DFT results

formula & space group & system & method & remark & result \\
\hline
6H-silicon carbide & - & P63mc (form 1) before relaxation & optB88-vdW & doubtful: it includes the strain energy of another functional's geometry & E − E(R3m) -0.43 meV atom⁻¹ \\
CH4N2Te & P21212 & - & vdW-DF-cx & - & hole conductivity effective mass (directional harmonic mean) 0.929 m₀ \\
Y$_{4}$Hf$_{3}$ & I4/mmm & - & DFT-HSE06 & doubtful: the average over energy may be far from the value at the Fermi level itself, and can even change the other way & DOS within ~0.2 eV of E$_{F}$ 0.973 states/eV per atom \\
RhCu$_{5}$ & Amm2 & - & LAK & - & DOS within ~0.2 eV of E$_{F}$ 0.567 states/eV per atom \\
tantalum arsenide & I4$_{1}$md & +2% strain along the [100] axis, no transverse cell relaxation & DFT-HSE06 & - & strain energy E$_{s}$ 6.690 meV atom⁻¹; uniaxial stress (+ tensile, − compressive) 6.163 GPa \\
BeCuGaSe$_{3}$ & Cc & - & TM & - & calculated band gap 1.16 eV \\
C$_{16}$H$_{4}$I$_{4}$Sb$_{4}$ & P$\bar{1}$ & under an applied pressure of 1.5 GPa & DFT (LDA) & - & DOS within ~0.4 eV of E$_{F}$ 0.066 states/eV per atom \\
Nb$_{2}$Co & P$\bar{3}$m1 & -3% (0001) biaxial strain & SevenNet-0 (machine-learned potential) & - & average volume per atom 15.5 A^3/atom \\
AgCuSnTe3 & P21/m & - & DFT-PBEsol & - & formation energy per atom -0.09 eV atom⁻¹ \\
Ir2PbB2 & I4/mmm & on the lattice of Ir2GaB2 & DFT-HSE06 & - & calculated band gap 0.00 eV \\
PdSi$_{3}$P$_{4}$ & I$\bar{4}$2m & - & SevenNet-l3i5 (machine-learned potential) & without LO-TO splitting & maximum zone-center phonon frequency (no LO-TO splitting) 409 cm^-1 \\
AgIn$_{3}$P$_{2}$Te$_{2}$ & P$\bar{4}$m2 & - & SevenNet-l3i5 (machine-learned potential) & - & frequency of the lowest Γ-point optical mode (negative values denote imaginary frequencies) 28.71 cm^-1 \\
Ba6Mo2N6O & R-3 & - & DFT-HSE06 & - & calculated band gap 1.35 eV \\
La$_{2}$FeO$_{4}$ & I4/mmm & - & PBEsol+SOC & - & total magnetic moment per atom 0.41 Bohr magnetons per atom \\
Ga$_{2}$Al$_{2}$N$_{3}$P & R3m & - & SG4 & doubtful: it includes the strain energy of another functional's geometry & formation energy per atom -0.64 eV atom⁻¹ \\
Ag2CdSiS2Se2 & C2 & - & DFT-PBEsol & - & frequency of the lowest Γ-point optical mode (negative values denote imaginary frequencies) 30.28 cm^-1; strong-absorption onset (α = 10 μm⁻¹) 2.267 eV; reflectance at 589 nm 27.48 %; refractive index at 589 nm 3.156; k (589 nm) 0.366; refractive index at 193 nm 2.107 \\